First-principles data

Q: What does r2SCAN0 give for ScBiSb2Se3Te3 (space group Pm)?
A: The calculated energy band gap is 2.0 eV.

Q: What does DFT (LDA) give for AlInN2 (space group Cm)?
A: The volume is 12 A^3/atom.

Task: estimate the PBE+D3(BJ) result for a 2D form of rhombohedral bismuth selenide (space group R-3m, #166) (number of layers: 3).
Answer: CBM depth below vacuum 5.1 eV

Task: estimate the DFT-PBEsol result for a C atom occupying a N lattice site (C<sub>N</sub>) (site 2 of 8) in monoclinic ordered Ga<sub>0.875</sub>Al<sub>0.125</sub>N (space group Cm, #8) (6.25% C-doped).
Answer: lattice parameter along the a axis 21.50 Å, unit cell dimension b 3.173 Å, c-axis lattice parameter 5.492 Å, mean dopant–neighbour distance over the 4 closest atoms 1.959 Å and volumetric strain based on volume per atom 0.651 %

Q: What does DFT (LDA) give for orthorhombic Cs<sub>4</sub>Ba<sub>3</sub>Na<sub>5</sub> intermetallic (space group Amm2, #38)?
A: The ΔH<sub>f</sub> is 0.1 eV/atom.

Task: estimate the DFT-PBE result for monoclinic NiCo<sub>2</sub>Ti<sub>3</sub>Si<sub>2</sub>Ge (space group Pm, #6).
Answer: mass density 6.227 g/cm3, avg. NN distance r<sub>NN</sub> 2.423 Å, lattice parameter along the a axis 6.104 Å, unit cell dimension b 3.694 Å, c-axis lattice parameter 6.109 Å and conventional-cell β 119.6 degrees

Q: What does DFT-r2SCAN give for Br substituting for O (site 3 of 8) in Mg3In2SiO8 (space group P1) (1 in 16)?
A: The lattice parameter along the a axis is 3.652 Å, the unit cell dimension b is 5.909 Å, the c-axis lattice parameter is 8.526 Å, the mean dopant–neighbour distance over the 2 closest atoms is 2.425 Å and the volumetric strain based on volume per atom is 12.11 %.

Task: estimate the DFT-PBE result for hexagonal TaVN<sub>2</sub> (tantalum vanadium nitride) (space group P-6m2, #187).
Answer: VRH shear modulus G 236.7 GPa, Young's modulus E in the Hill approximation 571.0 GPa, elastic tensor component C<sub>11</sub> 604.3 GPa, elastic tensor component C<sub>12</sub> 182.2 GPa, elastic tensor component C<sub>13</sub> 131.5 GPa and elastic tensor component C<sub>33</sub> 832.3 GPa

Q: What does PBE+D3(BJ) give for the monoclinic AlIn<sub>2</sub>PAs<sub>2</sub>(010) surface (space group Cm, #8) (t<sub>film</sub> = 8.4 Å)?
A: The CBM depth below vacuum is 3.9 eV.

Task: estimate the DFT-PBEsol result for the (110) face of monoclinic SrZn<sub>2</sub>N<sub>2</sub> (strontium zinc nitride) (space group P2/m, #10) (t<sub>film</sub> = 10.2 Å).
Answer: vacuum work function 3.3 eV

Q: What does PW91 give for monoclinic ordered Sb<sub>2</sub>S<sub>1.5</sub>Te<sub>1.5</sub> (space group C2/m, #12)?
A: The conduction-band effective mass is 0.16 m0.

Q: What does DFT-PBE give for the trigonal carbon dioxide(0001) surface (space group P3<sub>1</sub>21, #152) (t<sub>film</sub> = 6.1 Å)?
A: The calculated minimum direct energy gap is 5.285 eV.